Calculated properties

alpha-Al2O3 (space group R-3c), N on O's site, charge -1, no free-carrier scattering, 1e20 defects/cm³, averaged over directions by r2SCAN + T-matrix and Boltzmann transport (remark: this method missed its lab check on dopants that give free carriers; the defect's scattering is probably a little low) → decrease in the lattice contribution to the thermal conductivity at 300 K 3.6 %, thermal resistivity increment ΔW (300 K) 0.95 m K/kW
Ga1 In1 O4 Zn1 (space group R3m), Hf(Zn) defect, orientationally averaged, ordered configuration, 1×10²⁰ cm⁻³ defects in the +2 charge state, without scattering by free carriers by HSE06 (partly with r2SCAN force constants) + T-matrix and Boltzmann transport (remark: the same calculation in r2SCAN missed its lab check on dopants that give free carriers; the defect's scattering is probably a little low; the real, disordered material conducts heat much less well; probably a little high, from the phonon mesh) → decrease in the lattice contribution to the thermal conductivity at 300 K 22 %, thermal resistivity increment ΔW (300 K) 11 m K/kW
zinc-blende GeSi (space group F-43m), In on Ge's site, ordered model, charge -1, no free-carrier scattering, 1e20 defects/cm³ by HSE06 (partly with r2SCAN force constants) + T-matrix and Boltzmann transport (remark: the same calculation in r2SCAN missed its lab check on dopants that give free carriers; the real, disordered material conducts heat much less well) → decrease in the lattice contribution to the thermal conductivity at 300 K 52 %, thermal resistivity increment ΔW (300 K) 8.2 m K/kW
4H-SiC, Fe(Si) defect, 4H phase, 1×10^20 cm^-3 neutral defects on hexagonal Si sites, average over crystal directions by PBEsol (partly with r2SCAN force constants) + T-matrix and Boltzmann transport (remark: the same calculation in r2SCAN missed its lab check; from a small supercell, whose images affect the defect strongly) → decrease in the lattice contribution to the thermal conductivity at 300 K 44 %, thermal resistivity increment ΔW (300 K) 1.9 m K/kW